Simulation summary

At the r²SCAN on HSE06 geometries level, substitutional lithium on the gallium site neighboring substitutional nitrogen on the oxygen site (LiGa–NO) in β-gallium oxide in No. 12 (charge 0, spin 1/2, on the O site with 3 Ga at a mean 1.91 Å and the Ga site with 6 O at a mean 2.00 Å, about C1 symmetry, nucleus: Ga with 5 O at 1.94 to 2.03 Å and 1 N at 2.11 Å, 2.11 Å from the atom with the most spin) (remark: the isotropic part lacks core polarization; in a test radical the isotropic part was over 25% off the all-electron value) shows a ⁶⁹Ga isotropic hyperfine coupling of -63.1 MHz and a ⁶⁹Ga anisotropic hyperfine parameter b (A∥ = a + 2b) of 1.04 MHz.